Calculated properties

An O atom (bonded to 2 In, 1 Ga and 1 Zn at 1.85 to 2.38 Å) in amorphous InGaZnO4 of low density (5.24 g/cm³) (defect-free, quenched sample 5) was studied in r2SCAN (remark: such values missed their lab check; a learned potential made the glass), where its ¹⁷O quadrupole coupling C_Q (eQV_zz/h) equals 4.12 MHz and its EFG asymmetry parameter η equals 0.44. Within optB88-vdW//r²SCAN+rVV10, WF6 adsorbed on bare Co(0001) slab (supercell area of 0.84 nm²) (remark: not checked against measurements) is found to have a non-dissociative adsorption energy (negative if bound) of -0.32 eV. Within HSE06-D3//r²SCAN+rVV10, MoO₂Cl₂ adsorbed on GaN(0001) with NH₂ on 3/4 of the top Ga atoms and NH₃ on the remaining 1/4 (associative (non-dissociative) adsorption at 0.95 nm⁻²) (remark: not checked against measurements; the slab has an unscreened polarization field) is found to have an energy of adsorption, negative when adsorption is favorable of -0.81 eV. Within r²SCAN molecular dynamics, one impact of a neutral 15 eV He atom on bare (100) face of W (normally incident, aimed 0.42 Å from a top-layer W atom and 1.76 Å from one 1.5 Å deep, substrate temperature 0 K, depths relative to the highest substrate atom, negative above it) (remark: one trajectory, not a mean) is found to have an E_kin,slab(t = 14.7 fs) of 0.92 eV, an E_kin,slab(t = 17.3 fs) of 0.93 eV, an E_kin,slab(t = 19.8 fs) of 0.92 eV, an E_kin,slab(t = 22.3 fs) of 0.90 eV, an E_kin,slab(t = 24.8 fs) of 0.87 eV and an E_kin,slab(t = 27.3 fs) of 0.83 eV.